formula & symmetry & method & result \\
\hline
Ga2MoO6 & #136 & r2SCAN+U+rVV10 & calculated direct band gap 1.25 eV \\
NaO2Tb & #141 & r2SCAN & calculated density 6.46 g/cc; decomposition energy (negative if stable) -118 meV atom⁻¹ \\